Calculated properties

compound & space group & expt. & functional & result \\
\hline
KTeO3F & P21/c & - & r2SCAN+rVV10 & density 3.80 g/cm³; energy above competing phases -4 meV/atom; cohesive energy 3.83 eV/atom \\
Ti4VC4N & I4/m & - & r2SCAN & density 5.17 g/cm³; energy above competing phases 52 meV/atom; cohesive energy 6.94 eV/atom; states at Fermi level 0.31 per eV per atom \\
Sc-Ti-Pd compound ScTiPd2 & Fm-3m, No. 225 & - & r2SCAN & density 7.56 g/cm³; energy above competing phases 92 meV/atom; cohesive energy 4.88 eV/atom; states at Fermi level 0.95 per eV per atom \\
BiTeSe & C2/m, No. 12 & - & r2SCAN+rVV10 & density 7.21 g/cm³; energy above competing phases 48 meV/atom; cohesive energy 2.86 eV/atom; states at Fermi level 0.04 per eV per atom \\
Cs3Mo12O40As & I23, No. 197 & - & r2SCAN+U & density 4.26 g/cm³; energy above competing phases -16 meV/atom \\
NbC & P4/mmm & NbC (Fm-3m): density 7.6 g/cm³ (given as specific gravity); NbC (NaCl type, Fm-3m): cohesive energy 8.31 eV per atom & r2SCAN & density 7.53 g/cm³; energy above competing phases 291 meV/atom; cohesive energy 7.36 eV/atom; states at Fermi level 0.42 per eV per atom \\
LaB2C2 & P4/mbm, No. 127 & - & PBEsol & density 5.41 g/cm³; energy above competing phases -75 meV/atom; states at Fermi level 0.19 per eV per atom \\
barium indium telluride BaIn2Te2 & Pmm2, No. 25 & - & r2SCAN+rVV10 & density 5.26 g/cm³; cohesive energy 3.42 eV/atom; states at Fermi level 0.031 per eV per atom \\
barium nickel boride Ba2Ni9B6 & R-3m, No. 166 & - & r2SCAN & density 6.96 g/cm³; energy above competing phases 115 meV/atom; cohesive energy 5.10 eV/atom; states at Fermi level 0.38 per eV per atom \\
iron gallium antimonide Fe3GaSb & P-6m2, No. 187 & - & r2SCAN & density 7.89 g/cm³; cohesive energy 3.90 eV/atom; states at Fermi level 0.463 per eV per atom \\
yttrium thorium nitride YThN2 & R-3m, No. 166 & - & r2SCAN & density 9.03 g/cm³; energy above competing phases 31 meV/atom; cohesive energy 6.73 eV/atom; states at Fermi level 0.27 per eV per atom \\
wurtzite-kesterite AZTS & - & Ag2ZnSnS4 (pirquitasite, I-4): density 4.822 g/cm³ (X-ray density, natural mineral) & r2SCAN+rVV10 & density 4.84 g/cm³; energy above competing phases 10 meV/atom; cohesive energy 3.46 eV/atom \\